Simulation summary

| crystal | symmetry | case | functional | remark | result |
|---|---|---|---|---|---|
| ordered Cd0.5Zn0.5S | Pmc21 | - | r2SCAN with HSE06 band edges | - | p-type pinning energy E_pin(p) − E_VBM -0.29 eV; n-type doping limit below the CBM -0.37 eV |
| Pt3B(010) slab | Imm2 | terminated by a half-occupied layer of PtB over Pt | DFT (r2SCAN) | - | work function 5.5 eV |
| BaSr4Au2O8 | I4/mmm | N on O's site | hybrid DFT (HSE06) | - | charge-state transition level (+/0) referenced to the VBM 1.06 eV; charge-state transition level (+/0) under the CBM 1.96 eV; charge-state transition level (0/−) referenced to the VBM 2.20 eV; charge-state transition level (0/−) under the CBM 0.82 eV |
| wurtzite AlN | P63mc | Ga on Al's site next to Mg on Al's site | hybrid DFT (HSE06) | - | charge-state transition level (0/−) referenced to the VBM 0.72 eV; charge-state transition level (0/−) under the CBM 4.88 eV |
| full-Heusler Co2MnSn(110) slab | - | terminated by Co2MnSn over Co2MnSn | DFT (r2SCAN) | - | surface energy per unit area 1.8 J m-2 |
| buergerite tourmaline NaFe3Al6Si6O21(BO3)3F | - | fluorine diffusion via vacancies, ion charge: -1, path: the easiest | HSE06 on a learned potential's paths | - | migration energy barrier 5.39 eV |
| SrZr(PO4)2(011) slab | P-1 | terminated by O over 2 O | DFT (r2SCAN) | - | outward displacement of the outermost O atoms relative to the slab centre -0.07 Å |
| Bi10O12(SeO4)3 | C2 | interstitial lithium atom, in equilibrium with the host's decomposition products | r2SCAN with HSE06 band edges | further charges may be stable | formation energy in the +1 charge state with the Fermi level at the valence band maximum -0.90 eV |
| Sc2OCl3 | C2/m | - | hybrid DFT (HSE06) | - | theoretical monolayer energy gap 1.66 eV |
| BiTeO4 | C2 | neutral bismuth vacancy, Wyckoff position 4c at (0.23, 0.51, 0.1), Bi-rich limit | DFT (r2SCAN) | - | formation energy 6.4 eV |
| Ca6HfO8 | Fm-3m | nitrogen-for-oxygen substitution, reduced coordinates (0.22, 0, 0), position 24e | hybrid DFT (HSE06) | - | charge-state transition level (3+/2+) referenced to the VBM 0.94 eV; charge-state transition level (3+/2+) under the CBM 4.91 eV; charge-state transition level (2+/+) referenced to the VBM 1.07 eV; charge-state transition level (2+/+) under the CBM 4.77 eV; charge-state transition level (+/0) referenced to the VBM 1.42 eV; charge-state transition level (+/0) under the CBM 4.43 eV |
| CdInPS | R3m | cadmium vacancy, under the most favorable growth conditions for the defect | r2SCAN+rVV10 with HSE06 band edges | - | defect formation enthalpy with the Fermi energy at midgap 2.22 eV |